DFT results

Compound  Space group  Case  Theory  Remark  Result
CHNH₂_ad → CNH₂_ad + H_ad on Al-terminated γ-TiAl (110)  -  -  rev-vdW-DF2  -  stretched C-H bond length in the TS geometry (bond breaking) 1.62 Å; magnitude of the TS imaginary frequency with the slab atoms held fixed 985 cm^-1; net adsorbate charge at the transition state from Bader analysis -2.02 e; change in forward activation energy on including zero-point energy -0.15 eV
5-layer stack of WS2 in AbA BaB AcA CaC AcA stacking  -  stacking notation starts at the bottom, capitals mark anions  HSE06 on r2SCAN+rVV10 geometries  not checked against measurements  E_v(Γ) vs. top-surface vacuum level -5.545 eV; contribution of layer 1 from the bottom to the valence band maximum 4 %; contribution of layer 2 from the bottom to the valence band maximum 20 %; contribution of layer 3 from the bottom to the valence band maximum 39 %; contribution of layer 4 from the bottom to the valence band maximum 30 %; contribution of layer 5 from the bottom to the valence band maximum 7 %
Zr2CS MAX phase  P63/mmc  r2SCAN structure  LAK + Boltzmann transport with a constant mean free path  not checked against measurements  transverse ordinary magnetoresistance Δρ/ρ_0 (three-axis mean, B × mean free path = 100 T·nm) 3.1 %; transverse ordinary magnetoresistance Δρ/ρ_0 (three-axis mean, B × mean free path = 1000 T·nm) 100 %; three-axis-averaged longitudinal orbital magnetoresistance at Bλ = 100 T·nm 1.3 %; three-axis-averaged longitudinal orbital magnetoresistance at Bλ = 1000 T·nm 24 %
Ta on Mo's site beside an adatom of H in free-standing monolayer 2H-MoS2  -  -  rev-vdW-DF2  the same atoms are lower as another defect; such values missed their lab check  (0/−) thermodynamic transition level above the valence band edge 1.94 eV; (0/−) thermodynamic transition level below the conduction band edge -0.21 eV; position of the 0/-1 defect transition level relative to E_vac -4.22 eV
the reaction N(CH3)2* → CH3NCH2* + H* on Si-terminated ZrSi2(021) (axes c < a < b)  -  -  r2SCAN+rVV10//rev-vdW-DF2  the same calculation in rev-vdW-DF2 missed its lab check  energy barrier for the surface reaction from the adsorbed initial state 1.40 eV
reaction Mo((CH3)3CNH)(NH)* + H* → Mo(NH)* + (CH3)3CNH2* on Mo/N-terminated β-Mo2N(001)  -  -  harmonic transition-state theory on rev-vdW-DF2  this method missed its lab check on barriers; the program warned about an electronic state; only an estimate, as no saddle converged  base-10 logarithm of the per-site reverse rate constant in s⁻¹ at 300 °C and unit coverages 4.9
Ga on Al's site near the interface of amorphous Al2O3 on amorphous InGaZnO4  -  5.1 Å into the amorphous Al2O3 from interface 1, at a site bonded to 5 O, Fermi level at the VBM of amorphous InGaZnO4, against α-Ga and fcc Al  HISS  one site in one model; a hybrid's energy for a metal is a doubtful reference; not checked against measurements  formation energy for a defect charge of 0 3.35 eV
4H-SiC (P63mc) with Al on 2.78% of the Si sites (1.3×10²¹ cm⁻³)  -  periodic array of neutral dopants, site beside 4 C (hexagonal), at the undoped r2SCAN lattice, site symmetry 3m, no spin-orbit coupling  LAK on r2SCAN geometries  not checked against measurements; another form is close in energy, and other methods may prefer it  ε_v − ε_F 0.169 eV; E_C − E_F 3.134 eV
MoHO2Br adsorbed on Mo(110)  -  -  RPBE//rev-vdW-DF2  the same calculation in rev-vdW-DF2 missed its lab check; some starts fell apart, so it may be short-lived  energy of formation from Mo(s), HBr(g), H₂O(g) and H₂(g) -2.96 eV
AlH(CH₃)_ads → Al(CH₃)_ads + H_ads on aluminum-terminated RuAl(100)  -  -  harmonic transition-state theory on optB88-vdW//rev-vdW-DF2  the same calculation in rev-vdW-DF2 missed its lab check on barriers  200 °C forward rate constant, log10(k/s⁻¹) 3.6; 300 °C forward rate constant, log10(k/s⁻¹) 5.2; 400 °C forward rate constant, log10(k/s⁻¹) 6.3; base-10 logarithm of the per-site reverse rate constant in s⁻¹ at 300 °C and unit coverages 11.0
slab model of the tetragonal HfO₂ (101) surface (P42/nmc, free-standing, 5 cation layers)  -  indexed with a = 3.6 Å, b = 3.6 Å, c = 5.2 Å, 1 × (O → 2 Cl) per 45 Å² surface cell on each side  one-shot HSE06 on r2SCAN+rVV10 orbitals and geometries  not checked against measurements; the k-mesh can miss a band edge  ionization energy averaged over both surfaces 8.54 eV; average electron affinity (EA) of the top and bottom surfaces 3.01 eV; calculated energy gap (counting any surface states) 5.52 eV
lone manganese adatom on suspended monolayer graphene with a subnanometre pore of one missing C6 ring, its 6 rim atoms replaced by oxygen  -  -  r2SCAN+rVV10  this method missed its lab check  E_b at the lowest-energy site, relative to the free atom (positive = bound) 1.13 eV; transition-state energy for penetration relative to the free atom -0.03 eV; ΔE at the most stable site vs. bulk Mn 2.32 eV; energy of the penetration transition state referenced to bulk Mn 3.43 eV; energy at the most stable site relative to an adatom on the pristine sheet -0.72 eV; energy change from an adatom on the pristine sheet to the transition state for crossing the sheet 0.39 eV
cation-codoped polar orthorhombic HfO₂ containing Sc (6.25% of cation sites) and Nb (6.25% of cation sites)  -  zero external stress, one special quasi-random Hf₂₈Sc₂Nb₂O₆₄ cell, domain-wall-free switching with interchange of the spacer and polar layers  r2SCAN+rVV10  this method missed its lab check; another path to the same state is lower; real films switch at far lower fields  forward-switching intrinsic E_c, from the steepest gradient of the energy–polarization path 15.6 MV/cm; intrinsic coercive field from the maximum slope of the switching path, backward 15.5 MV/cm
isolated Sr atom on defective free-standing ML 1T-SnS₂ (one V_S, upper S sublayer)  -  -  rev-vdW-DF2 on r2SCAN+rVV10 geometries  the same calculation in r2SCAN+rVV10 missed its lab check  E_b at the lowest-energy site, relative to the free atom (positive = bound) 4.80 eV; energy at the most stable site relative to an adatom on the pristine sheet -1.07 eV
single gas-phase pair of neutral Ag and Bi atoms  -  lowest electronic state found, relative to the separated-atom limit  scalar-relativistic r2SCAN  not checked against measurements; lacks spin-orbit coupling, which matters here  pair potential V(r) at r = 1.2 Å 142.2 eV; pair potential V(r) at r = 1.3 Å 92.09 eV; pair potential V(r) at r = 1.4 Å 59.49 eV; pair potential V(r) at r = 1.5 Å 38.06 eV; pair potential V(r) at r = 1.6 Å 24.12 eV; pair potential V(r) at r = 1.8 Å 9.027 eV
titanium-doped tetragonal-phase ZrO₂ (P42/nmc), doping level 6.25% of cation sites  -  polar-phase (111) in-plane lattice, ε_∥ = +2%, this phase in its lowest-energy epitaxial orientation, single quasirandom Zr₃₀Ti₂O₆₄ supercell  r2SCAN+rVV10  this method missed its lab check; the tetragonal cell is distorted, and is tetragonal only on average  ε_r^S (static, mean) 51.1; out-of-plane static dielectric constant (constant strain, fourfold axis ~55° from the surface normal) 32.8; smallest principal static relative permittivity, strain-clamped 18.6; middle principal static relative permittivity at fixed strain 41.1; largest principal low-frequency dielectric constant, clamped (fixed strain) 93.5